Calculated properties

Q: What does LAK give for the (100) surface plane of B₃NP₂ [Imm2, orthorhombic] (4.5 Å film) (remark: doubtful: it includes the strain energy of another functional's geometry)?
A: The surface energy γ is 1.47 J/m2.

Task: estimate the SevenNet-0 (machine-learned potential) result for the (010) surface plane of GeSiN₂O [Cc, monoclinic] (11.4 Å film).
Answer: surface energy γ 1.76 J/m2